Q: What does r²SCAN+rVV10 give for Ca(NH3)2(BH4)2 (Pbcn)?
A: The valence-band density-of-states effective mass is 3.1 m_0, the effective valence band density of states (300 K) is 1.4e+20 cm^-3 and the energy separation ΔE to the next valence band is 0.05 eV.

Q: What does r²SCAN+rVV10 give for γ-Hf(H$_2$PO$_4$)(PO$_4$)·2H$_2$O?
A: The valence-band density-of-states effective mass is 8.1 m_0, the effective valence band density of states (300 K) is 5.8e+20 cm^-3 and the energy separation ΔE to the next valence band is 0.02 eV.

Task: estimate the r²SCAN+rVV10 result for HgSb$_2$S$_4$ (C2/m, #12).
Answer: valence-band density-of-states effective mass 3.4 m_0, effective valence band density of states (300 K) 1.6e+20 cm^-3 and energy separation ΔE to the next valence band 0.07 eV

Task: estimate the r²SCAN+U+rVV10 result for TlAg$_2$MoCl$_8$ (P$\bar{1}$, #2).
Answer: valence-band density-of-states effective mass 8.9 m_0, effective valence band density of states (300 K) 6.7e+20 cm^-3 and splitting between the top valence band and the next same-spin band 0.00 eV

Q: What does r²SCAN+rVV10 give for Ba(H$_2$S)(SH)$_2$ (Pmc2$_1$, #26)?
A: The valence-band density-of-states effective mass is 6.2 m_0, the effective valence band density of states (300 K) is 3.9e+20 cm^-3 and the energy separation ΔE to the next valence band is 0.00 eV.

Task: estimate the r²SCAN+U+rVV10 result for MnSnI$_4$ (C2/m, #12).
Answer: valence-band density-of-states effective mass 0.75 m_0, effective valence band density of states (300 K) 1.6e+19 cm^-3 and splitting between the top valence band and the next same-spin band 0.33 eV

Task: estimate the r²SCAN+rVV10 result for KTcH$_2$Br$_8$ (P$\bar{1}$, #2).
Answer: valence-band density-of-states effective mass 6.2 m_0, effective valence band density of states (300 K) 3.9e+20 cm^-3 and splitting between the top valence band and the next same-spin band 0.05 eV

Q: What does r²SCAN+U+rVV10 give for NiCo$_2$O$_6$ (Cmce, #64)?
A: The valence-band density-of-states effective mass is 4.4 m_0, the effective valence band density of states (300 K) is 2.3e+20 cm^-3 and the splitting between the top valence band and the next same-spin band is 0.02 eV.

Task: estimate the r²SCAN+rVV10 result for Tl$_2$HgI$_2$F$_2$ (C2/m, #12).
Answer: valence-band density-of-states effective mass 3.4 m_0, effective valence band density of states (300 K) 1.6e+20 cm^-3 and energy separation ΔE to the next valence band 0.05 eV

Task: estimate the r²SCAN+rVV10 result for Cu$_2$SnI$_4$ (C2/m, #12).
Answer: valence-band density-of-states effective mass 1.6 m_0, effective valence band density of states (300 K) 5.3e+19 cm^-3 and energy separation ΔE to the next valence band 0.24 eV

Task: estimate the r²SCAN+rVV10 result for ZrGeTe3Se (Cmc21).
Answer: valence-band density-of-states effective mass 0.58 m_0, effective valence band density of states (300 K) 1.1e+19 cm^-3 and energy separation ΔE to the next valence band 0.19 eV

Task: estimate the r²SCAN+rVV10 result for InSbS$_3$ (C2/m, #12).
Answer: valence-band density-of-states effective mass 1.9 m_0, effective valence band density of states (300 K) 6.5e+19 cm^-3 and energy separation ΔE to the next valence band 0.68 eV

Q: What does r²SCAN+rVV10 give for AuGaTe$_2$ (P1, #1)?
A: The valence-band density-of-states effective mass is 1.0 m_0, the effective valence band density of states (300 K) is 2.6e+19 cm^-3 and the energy separation ΔE to the next valence band is 0.54 eV.

Task: estimate the r²SCAN+rVV10 result for NaAg5Cl12 (P-1).
Answer: valence-band density-of-states effective mass 12 m_0, effective valence band density of states (300 K) 1e+21 cm^-3 and splitting between the top valence band and the next same-spin band 0.00 eV

Task: estimate the r²SCAN+rVV10 result for C9H10HoN3O9 (P-1).
Answer: valence-band density-of-states effective mass 9.0 m_0, effective valence band density of states (300 K) 6.7e+20 cm^-3 and energy separation ΔE to the next valence band 0.08 eV

Task: estimate the r²SCAN+rVV10 result for C$_8$H$_6$Cu$_2$I$_2$N$_2$ (P2$_1$/c, #14).
Answer: valence-band density-of-states effective mass 6.7 m_0, effective valence band density of states (300 K) 4.4e+20 cm^-3 and energy separation ΔE to the next valence band 0.00 eV

Task: estimate the r²SCAN+rVV10 result for LiTlSnS$_2$ (C2/m, #12).
Answer: valence-band density-of-states effective mass 0.59 m_0, effective valence band density of states (300 K) 1.1e+19 cm^-3 and energy separation ΔE to the next valence band 0.63 eV